First-principles data

We ran rev-vdW-DF2 on dissociation of adsorbed cyclo[C(CH(CH₃)₂)CH(O)CHC(CH₂)CHCH] into cyclo[C(C(CH₃)₂)CH(O)CHC(CH₂)CHCH]* and H* on Ru(0001) (remark: this method missed its lab check) and found that its activation energy from the adsorbed reactant is 0.76 eV.
We ran optB88-vdW//rev-vdW-DF2 on the reaction Mo(cyclo[C(CHCH3)CHCHCHCH])(EtCp)* → Mo(EtCp)* + cyclo[C(CHCH3)CHCHCHCH]* on Mo(110) (remark: the same calculation in rev-vdW-DF2 missed its lab check) and found that its activation energy from the adsorbed reactant is 0.51 eV.
We ran r²SCAN+rVV10//rev-vdW-DF2 on the reaction Ti(N(CH3)2)2* → Ti(N(CH3)2)* + N(CH3)2* on Si/Ti-terminated C54-TiSi2(131) (axes a < b < c) (remark: the same calculation in rev-vdW-DF2 missed its lab check) and found that its activation energy from the adsorbed reactant is 1.93 eV.
We ran r²SCAN+rVV10//rev-vdW-DF2 on Br atom transfer from adsorbed SiBrI₃ to the Si-terminated (112) surface of tetragonal MoSi₂, leaving SiI₃* (remark: the same calculation in rev-vdW-DF2 missed its lab check) and found that its activation energy from the adsorbed reactant is 0.32 eV and its apparent activation energy relative to the gas-phase reactant is -0.49 eV.
We ran optB88-vdW//rev-vdW-DF2 on the reaction Rh(cyclo[CCHCHCHCH])(CH2CHCHCH2)* → Rh(CH2CHCHCH2)* + cyclo[CCHCHCHCH]* on Rh(111) (remark: the same calculation in rev-vdW-DF2 missed its lab check; the top lies below the separated reactants or products) and found that its activation energy from the adsorbed reactant is 0.89 eV.
We ran r²SCAN+rVV10//rev-vdW-DF2 on the reaction AlCl2I* → AlCl2* + I* on Al-terminated θ-CuAl2(001) (remark: the same calculation in rev-vdW-DF2 missed its lab check) and found that its activation energy from the adsorbed reactant is 0.32 eV and its apparent activation energy relative to the gas-phase reactant is -1.64 eV.
We ran r²SCAN+rVV10//rev-vdW-DF2 on the elementary step CH₃O* + * → HCHO* + H* on RuAl(100) with Al termination (remark: the same calculation in rev-vdW-DF2 missed its lab check; a structure isn't fully relaxed) and found that its activation energy from the adsorbed reactant is 1.57 eV.
We ran optB88-vdW//rev-vdW-DF2 on the reaction SiHOC(CH3)(CHC(CH3)(O))* → acac* + SiH* on Si-terminated PtSi(011) (axes b < a < c) (acac: acetylacetonate) (remark: the same calculation in rev-vdW-DF2 missed its lab check; a much lower path may exist) and found that its activation energy from the adsorbed reactant is 1.54 eV.
When the reaction SiH(CH3)3* → Si(CH3)3* + H* on Ir(111) is calculated with rev-vdW-DF2 (remark: this method missed its lab check; the path may rise further; it probably has a faster way to split; only an estimate, as no saddle converged), the activation energy from the adsorbed reactant is 0.16 eV and the apparent activation energy relative to the gas-phase reactant is -0.28 eV.
We ran r²SCAN+rVV10//rev-vdW-DF2 on SiH₂F* ⟶ SiH₂* + F* at the Ni-terminated (100) facet of δ-phase Ni₂Si (lattice constants b < a < c) (remark: the same calculation in rev-vdW-DF2 missed its lab check) and found that its activation energy from the adsorbed reactant is 1.38 eV.
When the reaction Ti(N(CH3)2)(NH3)* → Ti(N(CH3)2)(NH2)* + H* on N/Ti-terminated TiN(100) is calculated with RPBE//rev-vdW-DF2 (remark: the barrier may be too low, as DFT didn't follow the whole path), the activation energy from the adsorbed reactant is 0.40 eV.